- scandium fluoride (100) in Pm-3m, no. 221: r2SCAN meta-GGA surface energy 0.67 J m⁻²
- orthorhombic LuCs₃As₂(001) in Immm, No. 71: r2SCAN+rVV10 (remark: perhaps lowered by a distortion) surface energy 0.20 J m⁻²
- LaTh<sub>3</sub>CN<sub>3</sub> (100) in Pm-3m, no. 221: r2SCAN meta-GGA surface energy 0.96 J m⁻²
- Ti<sub>3</sub>As<sub>4</sub>Se<sub>2</sub>S<sub>4</sub> (0001) in P-3m1, no. 164: r2SCAN meta-GGA surface energy 0.05 J m⁻²
- CsNaPd4As4 in C2/m, (001) surface: r2SCAN meta-GGA surface energy 0.30 J m⁻²
- Zr<sub>3</sub>Nb<sub>2</sub>Ga<sub>4</sub> (11-20) in P6<sub>3</sub>/mcm, no. 193: r2SCAN meta-GGA surface energy 1.93 J m⁻²
- BaSr<sub>2</sub>Pt<sub>3</sub> (10-10) in P-62m, no. 189: r2SCAN+rVV10 surface energy 0.91 J m⁻²
- MgMoO<sub>3</sub> (111) in P-1, no. 2: r2SCAN meta-GGA surface energy 1.13 J m⁻²
- Ca3La8N9H2 in C2/m, (40-3) surface: r2SCAN+rVV10 surface energy 0.82 J m⁻²
- V<sub>9</sub>Pt (110) in P4/m, no. 83: GGA-PBE surface energy 2.64 J m⁻²
- OsPtSi (101) in Pnma, no. 62: r2SCAN meta-GGA surface energy 2.12 J m⁻²
- 4H-silver (20-23) in P6<sub>3</sub>/mmc, no. 194: r2SCAN meta-GGA surface energy 0.98 J m⁻²; vs measured: Ag (Fm-3m): mean surface energy 1.14 J/m² (crystal-vapour)
- CsIr2Si2 in Fddd, (110) surface: r2SCAN meta-GGA surface energy 0.57 J m⁻²
- KY<sub>2</sub>CuS<sub>4</sub> (130) in Cmcm, no. 63: r2SCAN+rVV10 surface energy 0.63 J m⁻²
- Rh3TlB2 in P-6m2, (10-11) surface: r2SCAN+rVV10 surface energy 1.89 J m⁻²
- CaHfPd<sub>2</sub> (001) in P4/mmm, no. 123: r2SCAN meta-GGA surface energy 0.95 J m⁻²